{"formula": "BaCu2Al3", "sg": "P6/mmm", "xc": "r2SCAN meta-GGA", "phonon-limited resistivity at 300 K along the most conductive direction (r2SCAN) [μΩ·cm]": 12.63, "resistivity ratio of the least conductive to the most conductive direction at the r2SCAN level": 1.65, "ρph(77 K) from Ziman's formula with r2SCAN [μΩ·cm]": 2.53, "phonon-limited (1/ρ)(dρ/dT) at T = 300 K from r2SCAN [% per K]": 0.370, "τ_Drude(300 K) [fs]": 11.8, "plasma energy ħω_p (r2SCAN) [eV]": 4.92}